Calculated properties

## Lu5Sn3 (P63/mcm), r2SCAN structure
r2SCAN + spin-orbit coupling results
(ρ₀λ)_a, constant mean free path: 47.2 ×10⁻¹⁶ Ω m²
ρ₀λ product along c (constant mean free path approximation): 32.7 ×10⁻¹⁶ Ω m²
ρλ product (constant mean free path, from the direction-averaged conductivity): 41.2 ×10⁻¹⁶ Ω m²

## reaction Al(N(CH3)2)3(g) + Rh(CH2CHCH2)(CO)2(g) → RhAl(s) + CH3CHCH2(g) + HN(CH3)2(g) + 2 CH3NCH2(g) + 2 CO(g)
r2SCAN+rVV10//rev-vdW-DF2 results
remark: this method missed its lab check, putting depositions too far uphill
ZPE-uncorrected reaction energy (electronic energies only): 1.76 eV
reaction free energy at 200 °C with each gas at 1 bar: -1.43 eV
reaction free energy at 300 °C with each gas at 1 bar: -2.04 eV
reaction free energy at 400 °C with each gas at 1 bar: -2.63 eV

## zinc blende AlN doped with 16.7% Yb on the cation sites, stress-free, one quasi-random Al40Yb8N48 cell
HSE06 on r2SCAN+rVV10 geometries results
remark: not checked against measurements
energy relative to the wurtzite phase: 84.1 meV per formula unit

## an isolated pair of neutral H and Si atoms, lowest electronic state found, positive if the Si end is positive
scalar-relativistic r2SCAN results
dipole moment at R = 0.25 Å: 0.01 D
dipole moment at R = 0.3 Å: 0.05 D
dipole moment at R = 0.35 Å: 0.10 D
dipole moment at R = 0.4 Å: 0.14 D
dipole moment at R = 0.45 Å: 0.17 D
dipole moment at R = 0.5 Å: 0.18 D

## Si(OSiH3)(GeH3)2-GeH3 + H2O2 reaction in water (Si–Ge bond oxidation, cluster model of SiGe under native oxide), 3 further explicit waters, etchant at 1 mol/L, multistep oxidation
LC-ωPBE-D3(BJ)/SMD//B3LYP-D4 results
remark: this method missed its lab check; the change with temperature is unreliable; ωB97M-V's barriers for Ge and SiGe are far above those from measured etch rates
common logarithm of the transition-state theory (TST) rate per bond per second in 1 molar etchant at 80 °C: -6.9

## the reaction TaF* → Ta* + F* on Al-terminated Al3Ta(110)
RPBE//rev-vdW-DF2 results
reaction barrier measured from the adsorbed reactant: 1.13 eV

## a-InGaZnO4 obtained at a quenching rate of 3 K ps⁻¹, Zn atom (bonded to 4 O; 3.66 Å from the defect) at interstitial H (charge -1; as H on metal; nearest metals Zn at 1.7 Å, In at 2.0 Å, Ga at 2.4 Å, Zn at 3.0 Å and Ga at 3.1 Å)
HSE06 on r2SCAN geometries results
remark: such values missed their lab check; a learned potential made the glass; usually not the lowest form at this charge
⁶⁷Zn quadrupole coupling C_Q (eQV_zz/h): 27.5 MHz

## C-type Sc2O3, substitutional lanthanum impurity at the scandium site, on the 8a site with 6 O neighbours at a mean 2.12 Å, in the growth that favours it most, with chemical potentials relative to the elements of -7.85 eV for La and -8.01 eV for Sc
r2SCAN with HSE06 band edges + a polaron self-interaction correction results
remark: not checked against measurements
formation energy in the +1 charge state with the Fermi level at the valence band maximum: 0.94 eV